[r2SCAN+U+rVV10] orthorhombic Tl3WBr8 (#36): main component Vzz of the EFG tensor at W = -27.4 ×10²¹ V/m², quadrupole asymmetry parameter for tungsten = 0.10
[r2SCAN meta-GGA] tetragonal Sr2Pd3CuZn4 (#115): main component Vzz of the EFG tensor at Sr = 0.65 ×10²¹ V/m², quadrupole asymmetry parameter for strontium = 0.78, magnitude of the Sr quadrupole coupling constant = 4.77 MHz, highest nuclear quadrupole resonance frequency of strontium = 0.754 MHz, main component Vzz of the EFG tensor at Cu = 3.95 ×10²¹ V/m², quadrupole asymmetry parameter for copper = 0.00
[r2SCAN meta-GGA] monoclinic Mg3Zn2In2 (#12): main component Vzz of the EFG tensor at Zn = 2.68 ×10²¹ V/m², quadrupole asymmetry parameter for zinc = 0.87, magnitude of the Zn quadrupole coupling constant = 7.89 MHz, highest nuclear quadrupole resonance frequency of zinc = 2.13 MHz, main component Vzz of the EFG tensor at In = 7.07 ×10²¹ V/m², quadrupole asymmetry parameter for indium = 0.03
[r2SCAN meta-GGA] orthorhombic Pd5AgP2 (#71): main component Vzz of the EFG tensor at Ag = 5.26 ×10²¹ V/m², quadrupole asymmetry parameter for silver = 0.29, main component Vzz of the EFG tensor at P = 4.62 ×10²¹ V/m², quadrupole asymmetry parameter for phosphorus = 0.87
[r2SCAN meta-GGA] Bi2MoO6 (P42/mnm): main component Vzz of the EFG tensor at Bi = 10.8 ×10²¹ V/m², quadrupole asymmetry parameter for bismuth = 0.36, magnitude of the Bi quadrupole coupling constant = 111 MHz, highest nuclear quadrupole resonance frequency of bismuth = 18.2 MHz, main component Vzz of the EFG tensor at Mo = -8.63 ×10²¹ V/m², quadrupole asymmetry parameter for molybdenum = 0.84
[r2SCAN meta-GGA] TaNb5Ru6 (Immm): main component Vzz of the EFG tensor at Ta = 7.87 ×10²¹ V/m², quadrupole asymmetry parameter for tantalum = 0.73, magnitude of the Ta quadrupole coupling constant = 603 MHz, highest nuclear quadrupole resonance frequency of tantalum = 122 MHz
[r2SCAN+rVV10] RbAs2S4 (P-1): main component Vzz of the EFG tensor at Rb = 3.50 ×10²¹ V/m², quadrupole asymmetry parameter for rubidium = 0.93, magnitude of the Rb quadrupole coupling constant = 11.3 MHz, highest nuclear quadrupole resonance frequency of rubidium = 6.42 MHz
[r2SCAN+rVV10] Rb2ScNpTe4 (P2/m): main component Vzz of the EFG tensor at Sc = 0.50 ×10²¹ V/m², quadrupole asymmetry parameter for scandium = 0.73, magnitude of the Sc quadrupole coupling constant = 2.66 MHz, highest nuclear quadrupole resonance frequency of scandium = 0.538 MHz